At the DFT (r2SCAN) level, Co on Ti's site in cubic SrTiO3 (Pm-3m) shows a shortest Co–O bond length, q = +3 of 1.73 Å and a Co displacement from the ideal lattice site, charge state +3 of 0.24 Å.
At the DFT (r2SCAN) level, an O atom (bonded to 2 Ga and 1 Zn; 3.13 Å from the defect) at an O vacancy holding one H (charge -1; as H on metal; the missing O was bonded to 2 Ga and 2 Zn; nearest metals Zn at 1.8 Å, Zn at 2.2 Å, Ga at 2.7 Å, Ga at 3.1 Å and Ga at 3.4 Å) in amorphous phase of In-Ga-Zn-O with 1:3:6 cation stoichiometry (remark: such values missed their lab check; a learned potential made the glass; it may ionize in a larger cell; metals trap two of the electrons, and in HSE06 such forms are almost never as stable as charge +1) shows a ¹⁷O C_Q of 5.00 MHz and an EFG tensor asymmetry of 0.51.